{"compound": "Sn-doped BP (F-43m, 6.7×10²⁰ cm⁻³, 1.56% of B sites substituted)", "system": "periodic array of neutral dopants, at the undoped r2SCAN lattice, no spin-orbit coupling", "method": "LAK on r2SCAN geometries", "remark": "not checked against measurements", "band velocity relative to the undoped band's (corrected for the array's band folding, at the Fermi surface)": 1, "spectral weight kept by the unfolded band (at the Fermi surface) [%]": 86, "share of the band on Sn (at the Fermi surface) [%]": 4.3, "share of the band on the replaced atom before doping (at the Fermi surface) [%]": 0.6}
{"compound": "Y-doped GaAs (F-43m, 6.9×10²⁰ cm⁻³, 3.12% of Ga sites substituted)", "system": "periodic array of neutral dopants, at the undoped r2SCAN lattice, no spin-orbit coupling", "method": "TASK on r2SCAN geometries", "remark": "not checked against measurements", "band velocity relative to the undoped band's (corrected for the array's band folding, conduction band, at the level that one electron per dopant would reach)": 0.97, "spectral weight kept by the unfolded band (conduction band, at the level that one electron per dopant would reach) [%]": 90, "share of the band on Y (conduction band, at the level that one electron per dopant would reach) [%]": 1.1, "share of the band on the replaced atom before doping (conduction band, at the level that one electron per dopant would reach) [%]": 1.9}
{"compound": "Hf-doped MgZnO2 (Pmc2₁) with 3.12% of the Zn sites replaced by Hf (6.6×10²⁰ cm⁻³)", "system": "ordered alloy, periodic array of neutral dopants, at the undoped r2SCAN lattice, no spin-orbit coupling", "method": "TASK on r2SCAN geometries", "remark": "not checked against measurements", "band velocity relative to the undoped band's (corrected for the array's band folding, conduction band, at the level that one electron per dopant would reach)": 0.90, "spectral weight kept by the unfolded band (conduction band, at the level that one electron per dopant would reach) [%]": 72, "share of the band on Hf (conduction band, at the level that one electron per dopant would reach) [%]": 1.3, "share of the band on the replaced atom before doping (conduction band, at the level that one electron per dopant would reach) [%]": 1.1}
{"compound": "Hf-doped GaAs (F-43m, 3.4×10²⁰ cm⁻³, 1.56% of Ga sites substituted)", "system": "periodic array of neutral dopants, at the undoped r2SCAN lattice, no spin-orbit coupling", "method": "LAK on r2SCAN geometries", "remark": "not checked against measurements", "band velocity relative to the undoped band's (corrected for the array's band folding, conduction band, at the level that one electron per dopant would reach)": 0.89, "spectral weight kept by the unfolded band (conduction band, at the level that one electron per dopant would reach) [%]": 88, "share of the band on Hf (conduction band, at the level that one electron per dopant would reach) [%]": 6.6, "share of the band on the replaced atom before doping (conduction band, at the level that one electron per dopant would reach) [%]": 0.9}
{"compound": "InSb (F-43m) with Se on 1.56% of the Sb sites (2.3×10²⁰ cm⁻³)", "system": "periodic array of neutral dopants, at the undoped r2SCAN+rVV10 lattice, no spin-orbit coupling", "method": "DFT-r2SCAN", "remark": "not checked against measurements; the band is ill-defined at some k-points", "band velocity relative to the undoped band's (corrected for the array's band folding, at the Fermi surface)": 0.99, "spectral weight kept by the unfolded band (at the Fermi surface) [%]": 95, "share of the band on Se (at the Fermi surface) [%]": 1.2, "share of the band on the replaced atom before doping (at the Fermi surface) [%]": 0.7}
{"compound": "substitutionally Si-doped MgZnO2 (Pmc21, 12.5% of Zn sites, 2.6×10²¹ cm⁻³)", "system": "ordered alloy, periodic array of neutral dopants, at the undoped r2SCAN lattice, site symmetry m, no spin-orbit coupling", "method": "TASK on r2SCAN geometries", "remark": "not checked against measurements; the host is distorted throughout the cell", "band velocity relative to the undoped band's (corrected for the array's band folding, conduction band, at the level that one electron per dopant would reach)": 0.77, "spectral weight kept by the unfolded band (conduction band, at the level that one electron per dopant would reach) [%]": 66, "share of the band on Si (conduction band, at the level that one electron per dopant would reach) [%]": 2.6, "share of the band on the replaced atom before doping (conduction band, at the level that one electron per dopant would reach) [%]": 4.3}